Simulation summary

[GAM] ferroelectric lithium niobate, Ca atom occupying a Nb lattice site (CaNb), on 1 of 8 sublattice sites: substitution energy E_sub = 6.43 eV
[PBEsol] CsKZn₂SbP (C2/m, No. 12): mean atomic volume = 29.2 Å³ per atom